DFT results

compound; case; functional; remark; surface stress along the cell's 4.90 Å edge (positive if tensile) [N/m]; surface stress perpendicular to the cell's 4.90 Å edge (positive if tensile) [N/m]; magnitude of the shear surface stress along the cell's 4.90 Å edge [N/m]
substrate-free HfO2 film 12 cation layers thick, cut parallel to the (011) plane of the non-polar Pbcn crystal; indexed with a = 4.9 Å, b = 5.7 Å, c = 5.2 Å, no adsorbates; r2SCAN+rVV10; not checked against measurements; -2.58; -0.89; 0.01